a-InGaZnO (In:Ga:Zn = 10:1:1), O atom (bonded to 4 In; 3.48 Å from the defect) at an O vacancy holding one H (charge +1; as H on metal; the missing O was bonded to 2 In and 1 Ga; nearest metals Ga at 2.0 Å, In at 2.4 Å, In at 2.7 Å, In at 3.1 Å and In at 3.3 Å)
functional: DFT-r2SCAN
remark: such values missed their lab check; a learned potential made the glass
quadrupole coupling C_Q of ¹⁷O: 2.71 MHz
field-gradient asymmetry η: 0.65

monoclinic HfO2 in P21/c, C on O's site, charge +4, on the O site with 3 Hf at 2.04 to 2.14 Å
functional: DFT-r2SCAN
remark: such values missed their lab check, which had only other elements; the frozen core may make Hf's shifts 10 to 20% too large
initial-state Hf 4f binding-energy shift from the perfect crystal (one atom 2.0 Å from the defect's centre): 0.71 eV
initial-state Hf 4f binding-energy shift from the perfect crystal (one atom 2.4 Å from the defect's centre): 1.04 eV
initial-state Hf 4f binding-energy shift from the perfect crystal (one atom 2.9 Å from the defect's centre): 1.00 eV
initial-state Hf 4f binding-energy shift from the perfect crystal (one atom 3.2 Å from the defect's centre): 1.12 eV

the product complex of the gas-phase ligand exchange Hf(CH3O)4 + AlH3 → HfH(CH3O)3 + AlH2(CH3O), singlet
functional: PW6B95-D3(BJ)//ωB97X-D3(BJ)
remark: not checked against measurements
enthalpy at 298 K relative to the separated reactants: -173.5 kJ/mol

amorphous Ga-Zn oxide (Ga:Zn = 5:1), Zn atom (bonded to 3 O and 1 H; to 4 O without the defect; 1.84 Å from the defect) at an O vacancy holding one H (charge +1; as H on metal; the missing O was bonded to 2 Ga and 2 Zn; nearest metals Ga at 1.9 Å, Zn at 2.0 Å, Zn at 2.3 Å, Ga at 2.4 Å and Ga at 3.2 Å)
functional: LAK on r²SCAN geometries
remark: such values missed their lab check; a learned potential made the glass
quadrupole coupling C_Q of ⁶⁷Zn: 38.7 MHz

CH₃C(N)NC(CH₂)CH₂* -> CH₂C(CH₂)NC(CH₂)N* + H* on δ-Ni₂Si(100) with Ni termination, in the b < a < c setting
functional: optB88-vdW//rev-vdW-DF2
remark: not checked against measurements
reaction energy (each species adsorbed separately): 0.90 eV

gas-phase dissociative ionization e⁻ + SnMe3(OMe) → SnMe2(OMe) + CH3⁺ + 2 e⁻
functional: r²SCAN-D4//ωB97X-D3(BJ)
remark: not checked against measurements
thermochemical threshold energy at 0 K: 12.76 eV

Cu(110) + 2.8 H/nm² (adsorbed on the bare surface), reaction 1/2 H2(g) → H(surface), cell area 0.72 nm²
functional: rev-vdW-DF2//r²SCAN+rVV10
remark: r2SCAN+rVV10 missed its lab check
mean reaction energy (from zero up to this coverage): -0.15 eV
mean reaction energy (from 1.4 per nm² up to this coverage): -0.16 eV

H-terminated Si(110) except at the reaction site, reaction SiH3CH3(g) → SiH2CH3* + H* (dissociative adsorption; SiH2CH3 goes to the Ge atom and H to the Si atom) at two bonded surface atoms (bare Si and bare Ge), surface supercell of 1.25 nm²
functional: HSE06-D3(BJ)//r²SCAN+rVV10 with a ωB97M-V cluster correction
remark: r2SCAN+rVV10 missed its lab check on barriers
activation barrier (from the adsorbed state): 0.60 eV
transition-state energy (relative to the separated reactants): 0.03 eV
reverse barrier: 2.22 eV
overall barrier (largest rise from any state to a later one): 0.60 eV